Ca and Ti co-doped wurtzite AlN (8.33% and 8.33% of cation sites, respectively) ((0001) thin film under -1% biaxial strain, one quasirandom Al₄₀Ca₄Ti₄N₄₈ supercell) was studied in LDA (remark: not checked against measurements), where its clamped static relative permittivity perpendicular to the c axis equals 9.26 and its static dielectric constant along c at fixed strain equals 11.62.
Within HSE06-D3(BJ)//r2SCAN+rVV10, the etch step (*O)2Si(OH)2 + H2O(g) + NH3(g) → (*O)Si(OH)3 + *OH + NH3(g) (H2O breaking the Si-O back bond, with NH3 as the proton's relay; once the site has reacted with 1 H2O) on hydroxylated (101) face of α-cristobalite (SiO₂) bearing 4.9 Q³ silanols per nm² (1.63 nm² slab model) (remark: not checked against measurements; a better way to the gas may need less) is found to have a desorption energy of the gas-phase product of 0.74 eV.